Formula	System	Functional	Remark	Log10 of the rate constant of the reaction from the adsorbed state in s⁻¹ (250 °C)
amorphous SiO2 with 4.1 OH per nm²	reaction O-H* + HfCp2Me2 → O-Hf(C5H5)Me2* + CpH (HfCp2Me2 = bis(cyclopentadienyl)dimethylhafnium), 1.45 nm² cell, gas at 10 Pa	transition-state theory on rev-vdW-DF2//r2SCAN+rVV10	this method missed its lab check on sticking probabilities; one patch of a glass that a learned potential made; the saddle may be that of another motion; the slab has a lower form; with estimated vibrations	-2.1